DFT results

Compound; Symmetry; System; Theory; Average DOS within approximately ±0.2 eV of the Fermi level [states/eV per atom]
Mg₄Sn₃; Immm, no. 71; at p = 0.5 GPa; GGA-PBEsol; 0.400